First-principles data

At the r²SCAN+D3(BJ) level, a 2D form of SnTiHf₄S₁₂ (P-1) (2 layers) shows an electron affinity of 5.88 eV.
According to PBE, the (11-20) surface of Ga2AlAs2Sb (P3m1) (4.2 Å film) has a surface formation energy of 0.42 J/m^2.
At the PBE+D3(BJ) level, SnZrS₄ (P2/m) shows an average volume per atom of 22.1 Å³ per atom.
At the LDA+SOC level, a 2D form of WSSe (P-3m1) (3 layers) (remark: doubtful) shows an ionisation energy of 4.68 eV.
At the r2SCAN level, the (110) facet of B2 ruthenium monoaluminide (8.4 Å film) shows a DOS within ~0.2 eV of EF of 0.804 states/eV per atom.
According to GW (G₀W₀@PBE), SnSiC₂ (P-4m2) has a calculated electronic band gap of 1.67 eV.
At the PBEsol level, a neutral Zr vacancy in ZrCoBi (F-43m) (24-atom cell) (remark: doubtful: the moment doesn't fit the electron count, so bands are partly filled on this k-mesh) shows a net magnetic moment of the simulation cell (spin only) of 2.435 μB and a highest spin magnetic moment among all atomic sites of 0.595 μB.
At the PBEsol level, SnZrBa₂O₆ (P4/mmm) shows a static εr of 30.6.